Calculations on the reaction O-H* + Hf(NMe2)4 → O-Hf(NMe2)3* + HNMe2 (Hf(NMe2)4 = tetrakis(dimethylamido)hafnium) at a full inhibitor layer of pivalic acid (bound by tBuCOOH + OH* → C5H9O2* + H2O; 2.8 per nm²), less one molecule per cell, on amorphous SiO₂ surface with an OH density of 4.1 nm⁻² (lateral cell area: 1.45 nm²) with r2SCAN+rVV10 (remark: not checked against measurements; one patch of a glass that a learned potential made; the slab has a lower form) yield a reaction energy from the separated reactants to the adsorbed products of -2.07 eV and an E(separated products) − E(separated reactants) of -1.31 eV. Calculations on the reaction SiHOC(CH3)(CHC(CH3)(O))* → acac* + SiH* on Ru(10-15) (acac: acetylacetonate) with optB88-vdW//rev-vdW-DF2 (remark: not checked against measurements; a bond is so stretched that an adsorbate may be little more than its pieces) yield a reaction energy with each species adsorbed separately of -0.52 eV. With rev-vdW-DF2, we obtain for the surface reaction MoOCl₄_ads → MoCl₄_ads + O_ads on Mo(110) with 5.3 × 10¹⁴ cm⁻² of preadsorbed Cl (simulation cell of 1.12 nm² in the surface plane) (remark: this method puts whole depositions too far uphill; the layer rearranges into a higher form than its reference, and a lower one may exist; it may split as it lands) a reaction energy with each species adsorbed separately of -0.76 eV. With r2SCAN+rVV10//rev-vdW-DF2, we obtain for the reaction CHCHCHCCCHO* + O* → CCHCHCCCHO* + OH* on the Ir(211) surface (remark: not checked against measurements) a reaction energy with each species adsorbed separately of -0.18 eV. With r2SCAN+rVV10//rev-vdW-DF2, we obtain for the reaction RhCl(CO)2* + Si* → Rh(CO)2* + SiCl* on Rh(111) (remark: this method puts whole depositions too far uphill; the slab's lower magnetic state isn't used) a reaction energy with each species adsorbed separately of -0.30 eV. With RPBE//rev-vdW-DF2, we obtain for the process Ti(NH₂)Cl₄(a) → Ti(HCl)(NH)Cl₃(a) at the N/Ti-terminated TiN(100) surface (remark: this method puts whole depositions too far uphill) a reaction energy with each species adsorbed separately of 1.20 eV. With RPBE//rev-vdW-DF2, we obtain for the surface reaction AlH(N(CH₃)₂)(ads) → AlH(ads) + N(CH₃)₂(ads) on W(110) (remark: this method puts whole depositions too far uphill) a reaction energy with each species adsorbed separately of 0.11 eV. With HSE06-D3(BJ)//r2SCAN+rVV10, we obtain for the reaction [C4H9S]* + HfI4 → I* + [C4H9S]HfI3 at a full inhibitor layer of butanethiol (bound by BuSH + OH* → C4H9S* + H2O; 3.3 per nm²), less one molecule per cell, on amorphous HfO₂ surface with an OH density of 6.7 nm⁻² (lateral cell area: 1.19 nm²) (remark: not checked against measurements; one patch of a glass that a learned potential made) an E(separated products) − E(separated reactants) of 0.23 eV.